First-principles data

We ran r2SCAN+SOC on Y3VCo8 (space group R3m) and found that its magnetic anisotropy constant is 1.02 MJ/m³, its magnetic anisotropy energy is 0.13 meV per magnetic atom, its magnetic anisotropy field is 4.4 T, its magnetic hardness parameter is 1.93, its bound on the energy product is 68 kJ/m³ and its spin magnetisation is 0.59 T.
We ran HSE06 hybrid DFT on Cs3Ho2TmTe6 (space group C2/m) (remark: 4f levels left out) and found that its theoretical least direct gap is 2.57 eV, its theoretical band gap with spin-orbit coupling is 1.59 eV and its theoretical least direct gap with spin-orbit coupling is 2.38 eV.
When Cs3YTh2Te6 (space group C2/m) is calculated with r2SCAN+rVV10, the mean Bader basin volume (Cs) is 39.5 Å³, the mean Bader basin volume (Y) is 17.4 Å³, the mean Bader basin volume (Th) is 25.5 Å³ and the mean Bader basin volume (Te) is 47.6 Å³.
When Li4Mn3Cr(PO4)4 (space group Pm) is calculated with r2SCAN+U, the hole mass (along b) is 1.2 m_e and the hole mass (along a) is 49 m_e.